An O atom (bonded to 2 Ga and 1 Zn; 2.75 Å from the defect) at interstitial H (charge -1; as H on metal; nearest metals Ga at 1.7 Å, Zn at 1.8 Å, Ga at 2.2 Å, Zn at 3.0 Å and Ga at 3.1 Å) in amorphous Ga-Zn oxide (Ga:Zn = 2:1) was studied in HSE06 on r²SCAN geometries (remark: such values missed their lab check; a learned potential made the glass; usually not the lowest form at this charge), where its ¹⁷O QCC (C_Q) equals 3.65 MHz.